Crystal  Symmetry  Method  Result
K5OsO6  C2/m, No. 12  r2SCAN meta-GGA  m_h* (∥ b) 12 m0; hole mass m_h at 12 degrees from [101] 13 m0
CsTbCdTe3  Cmcm, No. 63  r2SCAN+rVV10 shifted to the HSE06 gap  long-wavelength refractive index 2.54; electronic dielectric constant 6.45; 589 nm refractive index 2.82; optical anisotropy Δn in the long-wavelength limit 0.165; optical anisotropy Δn (589 nm) 0.274; direct absorption onset at α = 1 μm⁻¹ 2.33 eV
ScNbFe2  P4/mmm  r2SCAN meta-GGA  wavelength of the reflectance dip 510 nm; dip reflectance 50 %
Ra2CoB6O12  R-3, No. 148  r2SCAN+U  spin splitting between the valence band edges 0.37 eV; absolute difference between majority- and minority-spin CBM energies 0.70 eV